Computed values

formula & space group & theory & intraband plasma frequency Ω_p [eV] & rms electron speed at E_F [×10⁶ m/s] & ω_log [meV] & λ-weighted rms phonon frequency √⟨ω²⟩ [meV] & product λ⟨ω²⟩ of electron-phonon coupling strength and mean-square phonon energy [meV²] & energy below which phonons contribute 50% of the EPC constant λ [meV] \\
\hline
In₂Pd₄LaSr & P6̄m2, no. 187 & r²SCAN & 4.9 & 0.69 & 9.0 & 11 & 40 & 9.0 \\